First-principles data

hexagonal Y$_{3}$Mg$_{2}$Pd$_{3}$(0001) surface (space group P6$_{3}$/mcm, hexagonal) was studied in the study of adsorption in HSE06+D4 (starting from r2SCAN's structures), where its CH$_{3}$ adsorption energy (HSE06+D4) equals -0.19 eV.
Within the study of adsorption in HSE06+D4 (starting from r2SCAN's structures), monoclinic CaNi$_{3}$Sb$_{2}$(1 0 0) surface (space group C2/m, monoclinic) is found to have a CH$_{3}$ adsorption energy (HSE06+D4) of 0.71 eV.
Within the study of adsorption in HSE06+D4 (starting from r2SCAN's structures), the (100) surface of Pd6Se (space group Pnma) (remark: on one of two sides that nearly tie) is found to have a CH$_{3}$ adsorption energy (HSE06+D4) of 0.37 eV and a HSE06+D4 adsorption energy difference ΔE_C* − ΔE_CH$_{3}$* of 0.24 eV.
Within the study of adsorption in HSE06+D4 (starting from r2SCAN's structures), the (010) surface of Ho2NiSi3 (space group Fmmm) is found to have a CH$_{3}$ adsorption energy (HSE06+D4) of -0.36 eV.